DFT results

compound & symmetry & case & method & remark & result \\
\hline
Si3N4(0001) (beta phase) with surface concentrations of 6.0 × 10¹⁴ F/cm² and 6.0 × 10¹⁴ NH/cm² & - & etch step (*N)SiF3 + Cl(g) → *N• + SiClF3(g) (Cl• breaking the last Si-N back bond, from the Si side; once the site has reacted with 2 HF), surface area of 1.50 nm² per cell & HSE06-D3(BJ)//r2SCAN+rVV10 with a ωB97M-V cluster correction & r2SCAN+rVV10 missed its lab check on barriers; semilocal DFT tends to lower or remove radicals' barriers & reverse barrier (from the adsorbed products) 0.53 eV \\
the gas-phase reaction Mo(MeCp)(CO)(NO) + Si(CH3)(OSiH3)3 → Mo(Si(OSiH3)3)(MeCp)(CH3)(CO)(NO) & - & second reactant: a molecular model of a methyl; surface modeled: a low-k organosilicate & transition-state theory with Eckart tunneling on ωB97M-V//ωB97X-D3(BJ) & not checked against measurements; part of the path wasn't followed, so the barrier may be higher; overstated, as the saddle lies below the reactants; the pair may be trapped as a complex & log10 of the rate constant in cm³ molecule⁻¹ s⁻¹ (100 °C, high-pressure limit) -16.2; log10 of the rate constant in cm³ molecule⁻¹ s⁻¹ (200 °C, high-pressure limit) -16.4; log10 of the rate constant in cm³ molecule⁻¹ s⁻¹ (300 °C, high-pressure limit) -16.5; log10 of the rate constant in cm³ molecule⁻¹ s⁻¹ (400 °C, high-pressure limit) -16.6 \\
C-on-N substitution near the Si3N4/polar GaN interfaces & - & 1.4 Å deep in GaN, interface 1, Ga-face (0001) GaN/Si3N4 & HISS & one site in one model; shallow levels aren't counted & stable charge with the Fermi level at the VBM of GaN 1 e; stable charge with the Fermi level at the CBM of GaN -1 e \\
Ir & Fm-3m & randomly placed Ag atoms on Ir sites, 5.8 per 100 lattice sites, atoms at rest, averaged over directions & PBEsol + Kubo-Greenwood & - & residual resistivity 18.8 μΩ cm; residual resistivity per defect concentration 3.3 μΩ cm per % of sites \\
Eu-doped polar orthorhombic Hf0.5Zr0.5O2 (Pca2₁) with Eu on 6.25% of cation sites and charge-compensating vacancies on 1.56% of O sites & - & stress-free, single Hf15Zr15Eu2O63 special quasirandom structure, lowest-barrier path found without constraints for polarization reversal in 32 formula units & HSE06 on r2SCAN+rVV10 geometries & not checked against measurements & switching barrier 39.1 meV per formula unit \\
Si (Fd-3m) with Mn on 0.781% of the Si sites (3.9×10²⁰ cm⁻³) & - & periodic array of neutral dopants, at the undoped r2SCAN lattice, no spin-orbit coupling & r2SCAN meta-GGA & not checked against measurements; the valence band edge is ill-defined & calculated mean energy of the lowest majority-spin impurity band in the gap (above the valence band edge) 0.19 eV; calculated bottom of the lowest majority-spin impurity band in the gap (above the valence band edge) 0.01 eV; calculated top of the lowest majority-spin impurity band in the gap (above the valence band edge) 0.67 eV; filling of the lowest majority-spin impurity band in the gap 91 %; share on Mn of the lowest majority-spin impurity band in the gap 32 %; share on Mn's neighbors of the lowest majority-spin impurity band in the gap 26 % \\
the aqueous oxidation of the In-As bond of In(OH)2(H2O)-AsH2 (a cluster model of InAs) by H2O2 with H3O⁺ & - & 3 further explicit waters, etchant at 1 mol/L, its parts already together, multistep oxidation & r2SCAN-D4/SMD//B3LYP-D4 & this method missed its lab check; the vibrations don't confirm a saddle; includes the metal's uptake of water; the metal may hold too few waters & Gibbs energy of the third transition state relative to the separated reactants (In-As breaks, 25 °C) -303.2 kJ/mol \\
nitrogen vacancy (V_N) in the vicinity of the Al2SiO5/GaN(0001) interface & - & 0.8 Å into the GaN from interface 2, the N face, (000-1), of GaN against Al2SiO5, total charge +2, reaction: H in the N vacancy → the vacancy + H on a nearby anion & r2SCAN + harmonic transition-state theory & one path at one site in one model; may include a change elsewhere in the stack; only H's modes are counted; no tunnelling; not checked against measurements & kinetic isotope effect on the forward rate, hydrogen over deuterium (at 125 °C) 1.4; kinetic isotope effect on the forward rate, hydrogen over deuterium (at 400 °C) 1.4; kinetic isotope effect on the reverse rate, hydrogen over deuterium (at 125 °C) 5.2; kinetic isotope effect on the reverse rate, hydrogen over deuterium (at 400 °C) 2.8 \\